First-principles data

## Fe2Ru9Zn (space group P4/mmm)
r2SCAN meta-GGA results
remark: doubtful
D_calc: 11.22 g/cm3
mean nearest-neighbour distance: 2.623 angstrom
lattice parameter along the a axis: 3.773 angstrom
lattice parameter c: 11.29 angstrom
average distance from the Zn site to its 12 nearest neighbors: 2.698 angstrom

## tetragonal CrRuFe₂ (space group P4/mmm, no. 123), +2.4% strain along the [110] axis, no transverse cell relaxation
BEEF-vdW results
remark: doubtful
magnetic moment per atom: 0.67 Bohr magnetons per atom

## LaAg2Sn2 (space group I4/mmm)
HSE06 hybrid DFT results
N(E) within ~0.2 eV of EF: 0.198 states/eV per atom

## TiNb2Mo3 (space group Cmmm), +1.5% biaxial strain in the (010) plane, other dimensions held
AM05 results
N(E) within ~0.2 eV of EF: 1.125 states/eV per atom

## monoclinic HfNbO₄ (space group Pc, no. 7)
DFT (PBEsol) results
mean atomic volume: 10.6 Å³/atom

## orthorhombic CdHg₂S₂Se (space group Cmc2₁, no. 36), at 4.5 GPa
r2SCAN meta-GGA results
calculated smallest direct gap: 0.368 eV

## orthorhombic SrCa₂Cr₃Ni₃P₆ (space group F222, no. 22), at 3 GPa
DFT-LDA results
calculated electronic band gap: 0.00 eV

## Co3AgAl4 (space group P3m1), on the lattice of Co3CuAl4
DFT (PBEsol) results
N(E) within ~0.2 eV of EF: 0.834 states/eV per atom
spin polarization near EF: -39.63 %
max. atomic spin moment ms: 1.305 μB

## orthorhombic Lu₃FeO₆ (space group Cmc2₁, no. 36)
r2SCAN meta-GGA results
magnetic moment per atom: 0.50 Bohr magnetons per atom

## Co3CuO (space group Pm-3m)
PET-OMat-S (machine-learned potential) results
bulk modulus B0: 82 GPa

## tetragonal CuIn₂AsSe₂ (space group I4̄m2, no. 119)
DFT-LDA results
bulk modulus B0: 65 GPa

## tetragonal Ti₅MoRu₄ (space group P4/mmm, no. 123), under +4.5% shear between [001] and [110]
BEEF-vdW results
N(E) within ~0.2 eV of EF: 0.574 states/eV per atom